Q: What does PET-OMat-S+D3(BJ) (machine-learned potential) give for trigonal ordered In₀.₅Ga₀.₅Se₀.₇₅Te₀.₂₅ [No. 156] ([112̄0]–[11̄00] shear strain: +3.38%)?
A: The strain-induced change in total energy is 2.080 meV/atom and the shear stress is 0.722 GPa.

Q: What does PET-OMat-S (machine-learned potential) give for hexagonal ordered Ta₀.₅Nb₀.₅C [No. 187] ([112̄0]–[11̄00] shear strain: +1.5%)?
A: The strain-induced change in total energy is 0.939 meV/atom and the shear stress is 1.847 GPa.

Q: What does PET-OMAD-S (machine-learned potential) give for ScGa2AlN4 [P-42m] (-1% biaxial strain in the (001) plane)?
A: The strain-induced change in total energy is 1.595 meV/atom and the mean in-plane normal stress in the tension-positive convention is -2.215 GPa.

Q: What does PBE give for cubic perovskite SrNbO₃ (-0.5% [110] uniaxial strain)?
A: The strain-induced change in total energy is 0.192 meV/atom and the uniaxial stress σ (positive in tension) is -0.878 GPa.

Task: estimate the MACE-MPA-0 (machine-learned potential) result for MgSiO3 [C2/m] (+2% biaxial strain in the (001) plane).
Answer: strain-induced change in total energy 4.637 meV/atom and mean in-plane normal stress in the tension-positive convention 3.495 GPa

Q: What does Tersoff (force field) give for Ge5Si3 [P3m1] (+2.4% uniaxial strain along [1-100])?
A: The strain-induced change in total energy is 5.491 meV/atom and the uniaxial stress σ (positive in tension) is 3.399 GPa.

Q: What does PBE give for rhombohedral ordered InGa₀.₅Al₀.₅O₃ [No. 146] (-1.6% isotropic strain within the (0001) plane)?
A: The strain-induced change in total energy is 7.311 meV/atom and the mean in-plane normal stress in the tension-positive convention is -6.325 GPa.

Q: What does CHGNet 0.3.0 (machine-learned potential) give for monoclinic ordered GaP₀.₃₇₅As₀.₆₂₅ [No. 3] (-0.75% [100] uniaxial strain)?
A: The strain-induced change in total energy is 0.146 meV/atom and the uniaxial stress σ (positive in tension) is -0.245 GPa.

Q: What does rigid-ion Morse (force field) give for AlSc3O6 [R3] (-3% uniaxial strain along [0001])?
A: The strain-induced change in total energy is 7.647 meV/atom and the uniaxial stress σ (positive in tension) is -7.390 GPa.

Task: estimate the PBE result for monoclinic ordered Zn₀.₅Cd₀.₅Bi₂O₆ [No. 6] ((100) plane strained biaxially by +1.6%, remaining dimensions unchanged) (remark: doubtful).
Answer: strain-induced change in total energy 3.718 meV/atom

Task: estimate the LDA (VWN) result for A-type gadolinium oxide (+1% isotropic strain within the (0001) plane) (remark: doubtful: it includes the strain energy of another functional's geometry).
Answer: strain-induced change in total energy 6.453 meV/atom

Q: What does PET-OMAD-S (machine-learned potential) give for tetragonal TiNiSi₂ [No. 123] (-0.75% isotropic strain within the (110) plane)?
A: The strain-induced change in total energy is 1.390 meV/atom and the mean in-plane normal stress in the tension-positive convention is -2.416 GPa.

Q: What does PBEsol give for monoclinic ordered Ge₂.₅Si₀.₅N₄ [No. 6] (+1% [010] uniaxial strain)?
A: The strain-induced change in total energy is 1.403 meV/atom and the uniaxial stress σ (positive in tension) is 3.771 GPa.

Q: What does PBE give for orthorhombic Ba₂SrTi₃O₉ [No. 25] (-0.5% [100] uniaxial strain)?
A: The strain-induced change in total energy is 0.192 meV/atom and the uniaxial stress σ (positive in tension) is -0.935 GPa.

Q: What does MACE-MPA-0 (machine-learned potential) give for tetragonal ordered Ga₀.₇₅Al₀.₂₅As [No. 121] (+2% [100] uniaxial strain)?
A: The strain-induced change in total energy is 1.559 meV/atom and the uniaxial stress σ (positive in tension) is 1.048 GPa.

Q: What does MACE-MPA-0 (machine-learned potential) give for monoclinic ordered Sn₀.₅Si₀.₅O₂ [No. 3] (-1.6% isotropic strain within the (100) plane)?
A: The strain-induced change in total energy is 1.390 meV/atom and the mean in-plane normal stress in the tension-positive convention is -0.938 GPa.

Q: What does PBE give for tetragonal Be₁₂Ti [No. 139] (+2.25% isotropic strain within the (100) plane) (remark: doubtful)?
A: The strain-induced change in total energy is 8.840 meV/atom.

Task: estimate the rigid-ion Morse (force field) result for cubic lithium oxide [No. 225] (+2.4% isotropic strain within the (110) plane).
Answer: strain-induced change in total energy 6.275 meV/atom and mean in-plane normal stress in the tension-positive convention 4.950 GPa

Task: estimate the LDA result for monoclinic ordered Sn₀.₅Ge₀.₅Se₂ [No. 10] (-1% [001] uniaxial strain).
Answer: strain-induced change in total energy 0.634 meV/atom and uniaxial stress σ (positive in tension) -0.965 GPa

Q: What does SevenNet-0 (machine-learned potential) give for rutile SnO2 [P42/mnm] (-1.5% uniaxial strain along [001])?
A: The strain-induced change in total energy is 2.204 meV/atom and the uniaxial stress σ (positive in tension) is -3.748 GPa.

Task: estimate the PET-OMat-S (machine-learned potential) result for monoclinic NaZnO₄ [No. 10] (+0.75% [010] uniaxial strain).
Answer: strain-induced change in total energy 0.155 meV/atom and uniaxial stress σ (positive in tension) 0.603 GPa

Q: What does PBEsol give for MgZn3O4 [Pmm2] (-0.8% uniaxial strain along [100])?
A: The strain-induced change in total energy is 0.320 meV/atom and the uniaxial stress σ (positive in tension) is -0.915 GPa.

Task: estimate the PET-OMAD-S (machine-learned potential) result for spinel lithium zinc niobate (+1.6% [001] uniaxial strain).
Answer: strain-induced change in total energy 0.749 meV/atom and uniaxial stress σ (positive in tension) 1.415 GPa

Q: What does LAK give for tetragonal LiMg₆InO₈ [No. 123] (+0.75% isotropic strain within the (110) plane) (remark: doubtful: it includes the strain energy of another functional's geometry)?
A: The strain-induced change in total energy is 3.429 meV/atom.